First-principles data

Q: What does DFT-PBEsol give for a neutral S-on-W antisite in a sheet of WS2 (36-atom cell)?
A: The thickness excluding van der Waals radii is 3.161 angstrom, the avg. 1NN radial relaxation around the defect (+ outward, − inward) is 0.046 angstrom and the greatest distance moved by any host atom is 0.095 angstrom.

Task: estimate the DFT-PBE result for a V$_{Se}^{×}$ center in a sheet of PtSe$_{2}$ (simulation box of 36 atoms).
Answer: thickness excluding van der Waals radii 2.651 angstrom, avg. 1NN radial relaxation around the defect (+ outward, − inward) -0.011 angstrom and greatest distance moved by any host atom 0.067 angstrom

Task: estimate the DFT-PBEsol result for a Cl$_{Te}$ center in a sheet of CuTe (with 12.5% chlorine).
Answer: thickness excluding van der Waals radii 3.862 angstrom, average distance from the impurity site to the 4 nearest atoms 2.452 angstrom and per-atom area change ΔA/A$_{0}$ 0.866 %

Task: estimate the DFT-r2SCAN result for Sb substituting for Cd in a sheet of CdCl2 (14.3% Sb).
Answer: thickness excluding van der Waals radii 2.897 angstrom, average distance from the impurity site to the 6 nearest atoms 2.847 angstrom and per-atom area change ΔA/A$_{0}$ 5.346 %